First-principles data

| formula | symmetry | theory | result | lab value |
|---|---|---|---|---|
| InAgSiSe₄ | #82 | DFT (r2SCAN) | density 4.87 g/cc; energy relative to competing phases 6 meV/atom; cohesive energy of the solid 3.39 eV/atom | - |
| alpha-WSi₂ | - | r2SCAN+rVV10 | density 9.95 g/cc; cohesive energy of the solid 6.34 eV/atom; DOS at EF 0.064 per eV per atom | density = 9.857 g/cm³ (tetragonal) |
| AgCs₂SbI₆ double perovskite | - | r2SCAN+rVV10 | density 4.95 g/cc; energy relative to competing phases 14 meV/atom; cohesive energy of the solid 2.57 eV/atom | - |
| Pt2In3 | P-3m1 | r2SCAN+rVV10 | density 12.29 g/cc; energy relative to competing phases 0 meV/atom; cohesive energy of the solid 4.63 eV/atom; DOS at EF 0.20 per eV per atom | - |
| NaNdTi2O6 | Cmcm | DFT (r2SCAN) | density 5.26 g/cc; energy relative to competing phases -7 meV/atom | - |
| PdWP₈ | #2 | DFT (r2SCAN) | density 5.17 g/cc; energy relative to competing phases 253 meV/atom; cohesive energy of the solid 3.96 eV/atom; DOS at EF 0.23 per eV per atom | - |
| TbLa₂S₄ | #122 | DFT (r2SCAN) | density 5.86 g/cc; energy relative to competing phases 87 meV/atom; DOS at EF 0.83 per eV per atom | - |
| Li2Pt2B | P4/mbm | DFT (PBEsol) | density 10.25 g/cc; DOS at EF 0.18 per eV per atom | - |
| SnHf₂C MAX phase | - | DFT (r2SCAN) | density 11.69 g/cc; cohesive energy of the solid 6.73 eV/atom; DOS at EF 0.375 per eV per atom | density = 11.8 g/cm³ (theoretical density from lattice parameters) |
| PdSeO₄ | #15 | r2SCAN+rVV10 | density 4.90 g/cc; energy relative to competing phases 97 meV/atom; cohesive energy of the solid 3.67 eV/atom | - |
| Ti₄ON₃ | #221 | DFT (r2SCAN) | density 5.44 g/cc; energy relative to competing phases 59 meV/atom; cohesive energy of the solid 6.59 eV/atom; DOS at EF 0.47 per eV per atom | - |
| Na₅Ir₂HF₁₂ | #5 | DFT (r2SCAN) | density 4.64 g/cc; energy relative to competing phases 87 meV/atom; cohesive energy of the solid 3.90 eV/atom | - |
| CrVO4-type TiPO₄ | #63 | r2SCAN+rVV10 | density 3.60 g/cc; energy relative to competing phases 16 meV/atom; cohesive energy of the solid 6.14 eV/atom | - |
| AlBePd₂ | #123 | DFT (r2SCAN) | density 8.12 g/cc; energy relative to competing phases 47 meV/atom; cohesive energy of the solid 4.60 eV/atom; DOS at EF 0.36 per eV per atom | - |
| Nb₅Se₄ | #87 | DFT (r2SCAN) | density 7.60 g/cc; energy relative to competing phases 12 meV/atom; cohesive energy of the solid 5.50 eV/atom; DOS at EF 0.53 per eV per atom | - |
| Pd₆As | #123 | DFT (r2SCAN) | density 10.84 g/cc; energy relative to competing phases 9 meV/atom; cohesive energy of the solid 4.15 eV/atom; DOS at EF 0.57 per eV per atom | - |
| C15 Fe₂Hf | - | DFT (r2SCAN) | density 11.09 g/cc; energy relative to competing phases -119 meV/atom; cohesive energy of the solid 5.49 eV/atom; DOS at EF 0.47 per eV per atom | - |
| gamma-CuBr | #216 | r2SCAN+D4 | density 5.35 g/cc | density = 5.137 g/cm³ (γ, 289 K, pycnometry) |
| ReNbTi₂ | #216 | DFT (r2SCAN) | density 9.47 g/cc; cohesive energy of the solid 6.07 eV/atom; DOS at EF 0.569 per eV per atom | - |
| LiMn2Ni2P12 | P21/m | DFT (r2SCAN) | density 4.21 g/cc; cohesive energy of the solid 3.79 eV/atom; DOS at EF 0.118 per eV per atom | - |
| PtPdTe₂ | #164 | r2SCAN+rVV10 | density 10.72 g/cc; energy relative to competing phases 110 meV/atom; cohesive energy of the solid 4.18 eV/atom; DOS at EF 0.49 per eV per atom | - |
| Ca4Ni3C5 | C2/m | r2SCAN+rVV10 | density 3.57 g/cc; cohesive energy of the solid 5.44 eV/atom; DOS at EF 0.20 per eV per atom | - |
| BaSeS₃ | #160 | DFT (r2SCAN) | density 3.83 g/cc; energy relative to competing phases 62 meV/atom; cohesive energy of the solid 3.65 eV/atom | - |
| BiSeI | #59 | r2SCAN+rVV10 | density 6.39 g/cc; energy relative to competing phases 45 meV/atom; cohesive energy of the solid 2.68 eV/atom | BiSeI (Pnma): density = 7.16 g/cm³ (298 K, X-ray) |
| PtMg₂Si | #194 | DFT (r2SCAN) | density 6.53 g/cc; energy relative to competing phases 192 meV/atom; cohesive energy of the solid 3.91 eV/atom; DOS at EF 0.30 per eV per atom | - |
| Cs2PdC2 | P-3m1 | DFT (r2SCAN) | density 4.46 g/cc; energy relative to competing phases 0 meV/atom; cohesive energy of the solid 4.19 eV/atom | - |
| MoTaNaO₆ | #146 | DFT (r2SCAN) | density 5.77 g/cc; energy relative to competing phases 58 meV/atom | - |
| InNb₂Sb₃ | #115 | DFT (r2SCAN) | density 8.41 g/cc; cohesive energy of the solid 3.99 eV/atom; DOS at EF 0.332 per eV per atom | - |
| ZnCuLaSb₂ | #156 | DFT (r2SCAN) | density 6.66 g/cc; energy relative to competing phases 82 meV/atom; cohesive energy of the solid 3.49 eV/atom; DOS at EF 0.03 per eV per atom | - |
| RbBH4 | Pnma | DFT (r2SCAN) | density 2.01 g/cc; cohesive energy of the solid 3.17 eV/atom | RbBH4 (cubic, Fm-3m): density = 1.92 g/cm³ |
| TaGa₃Si₂N₄ | #187 | r2SCAN+rVV10 | density 6.31 g/cc; energy relative to competing phases 160 meV/atom; cohesive energy of the solid 5.43 eV/atom; DOS at EF 0.27 per eV per atom | - |
| Sn₃Cd₂S₈ | #166 | r2SCAN+rVV10 | density 4.64 g/cc; cohesive energy of the solid 3.43 eV/atom | - |